First-principles data

r2SCAN run on VNbO₅ (No. 85) finished: G-modulus = 47 GPa, elastic modulus (E) = 102 GPa
r2SCAN run on Ni5H4 (R-3m) finished: G-modulus = 76 GPa, elastic modulus (E) = 205 GPa
r2SCAN run on Mn₂Mo₃C (No. 139) finished: G-modulus = 99 GPa, elastic modulus (E) = 244 GPa
r2SCAN run on In₄CuIr₄ (No. 44) finished: G-modulus = 45 GPa, elastic modulus (E) = 123 GPa
r2SCAN+rVV10 run on Nb3Te4 (P63/m) finished: G-modulus = 41 GPa, elastic modulus (E) = 102 GPa
r2SCAN run on SbAsS3 (P-1) finished: G-modulus = 5 GPa, elastic modulus (E) = 14 GPa
r2SCAN+U run on copper dichloride (No. 88) finished: G-modulus = 12 GPa, elastic modulus (E) = 29 GPa
r2SCAN run on GaCo₃Mn₂ (No. 194) finished: G-modulus = 68 GPa, elastic modulus (E) = 176 GPa
r2SCAN+U+rVV10 run on V₃KSi₆O₁₇ (No. 8) finished: G-modulus = 24 GPa, elastic modulus (E) = 61 GPa
r2SCAN run on LiAlB4C4 (P21/c) finished: G-modulus = 131 GPa, elastic modulus (E) = 307 GPa
r2SCAN run on Mg2ScCr3O6(CO3)2 (P1) finished: G-modulus = 71 GPa, elastic modulus (E) = 178 GPa
r2SCAN+U run on NiY₂F₈ (No. 12) finished: G-modulus = 41 GPa, elastic modulus (E) = 107 GPa
r2SCAN run on In₃SnGeBiAs₂ (No. 160) finished: G-modulus = 23 GPa, elastic modulus (E) = 60 GPa
PBEsol run on Ru₂Fe₄ZrSc₂Sb₃ (No. 139) finished: G-modulus = 89 GPa, elastic modulus (E) = 231 GPa
r2SCAN+U run on Fe₅NaO₈ (No. 212) finished: G-modulus = 75 GPa, elastic modulus (E) = 198 GPa
r2SCAN+rVV10 run on Ga₂ScNiS₅ (No. 160) finished: G-modulus = 24 GPa, elastic modulus (E) = 61 GPa
r2SCAN run on Nb₃Te (No. 223) finished: G-modulus = 93 GPa, elastic modulus (E) = 237 GPa
r2SCAN run on α-plumbic oxide (No. 60) finished: G-modulus = 46 GPa, elastic modulus (E) = 123 GPa
r2SCAN run on rhombohedral tetraaluminium tricarbide (No. 166) finished: G-modulus = 124 GPa, elastic modulus (E) = 300 GPa
r2SCAN run on wadsleyite (dimagnesium silicate) (No. 74) finished: G-modulus = 115 GPa, elastic modulus (E) = 283 GPa [experiment: shear modulus = 113.9 GPa (wadsleyite, polycrystal, anhydrous, resonance ultrasound spectroscopy); Mg2SiO4 (orthorhombic, Pnma): Young's modulus = 201 GPa (polycrystal, 293 K, isotropic average from single-crystal data)]
r2SCAN run on wurtzite lithium chloride finished: G-modulus = 9 GPa, elastic modulus (E) = 25 GPa [experiment: LiCl (Fm-3m): shear modulus = 19.3 GPa; LiCl (NaCl structure, Fm-3m): Young's modulus = 47.97 GPa (polycrystal, 298 K, Voigt-Reuss-Hill average of single-crystal constants, from single-crystal elastic constants)]
r2SCAN+rVV10 run on IrTh₃O₄H₅ (No. 127) finished: G-modulus = 53 GPa, elastic modulus (E) = 142 GPa
r2SCAN run on Be₃₆VTa₈Mg₂C₂₈ (No. 123) finished: G-modulus = 210 GPa, elastic modulus (E) = 478 GPa
r2SCAN run on W₃Pa₂Si₄ (No. 14) finished: G-modulus = 96 GPa, elastic modulus (E) = 247 GPa
r2SCAN run on L12 Pt₃Mn finished: G-modulus = 93 GPa, elastic modulus (E) = 247 GPa
r2SCAN+U run on calcium ferrate(IV) (No. 194) finished: G-modulus = 55 GPa, elastic modulus (E) = 146 GPa
r2SCAN run on Al₂CoFe (No. 139) finished: G-modulus = 111 GPa, elastic modulus (E) = 269 GPa
r2SCAN run on AlFeOs₂ (No. 164) finished: G-modulus = 125 GPa, elastic modulus (E) = 324 GPa
r2SCAN run on Nb₁₅CrO₁₃ (No. 123) finished: G-modulus = 123 GPa, elastic modulus (E) = 314 GPa
r2SCAN+U run on AlCu₅Li₂Cs₄F₂₄ (No. 10) finished: G-modulus = 30 GPa, elastic modulus (E) = 76 GPa
r2SCAN run on Ga₂Mn (No. 123) finished: G-modulus = 47 GPa, elastic modulus (E) = 116 GPa
r2SCAN+rVV10 run on IrAlMgNaO₆ (No. 149) finished: G-modulus = 32 GPa, elastic modulus (E) = 83 GPa